First-principles data

r2SCAN+rVV10 run on Cr single atom + V_Se(top) + V_Se(bottom), nearest pair, in free-standing 1T-PtSe2 monolayer (remark: not checked against measurements; may not be converged; a trap on the path costs more to leave; leaving the opening costs more) finished: trans-sheet penetration energy barrier measured from the as-landed position = 0.48 eV
r2SCAN+rVV10 run on one Sb atom on a free-standing h-BN sheet, one layer thick, with a 21.8° grain boundary built from 5-7 dislocation cores with N-N bonds (remark: not checked against measurements) finished: through-sheet diffusion barrier from above, starting at the landing site = 4.11 eV, energy barrier for penetration through the sheet from below, measured from the landing site = 4.11 eV